Calculated properties

Within r2SCAN on HSE06 geometries, a substitutional Ti impurity at the Ga site (TiGa) in gallium monophosphide (GaP) (charge 0, spin 1/2, about D2 symmetry, nucleus: P with 4 Ga at 2.35 to 2.36 Å, 5.97 Å from the atom with the most spin, mean of 4 alike) (remark: the isotropic part lacks core polarization) is found to have an isotropic ³¹P hyperfine coupling constant of 5.55 MHz and a dipolar ³¹P hyperfine coupling T (A∥ = A_iso + 2T) of 0.66 MHz.